Computed values

## ordered YCuGe0.5Sn0.5 (P3m1)
r2SCAN results
average volume per atom: 20.2 A^3/atom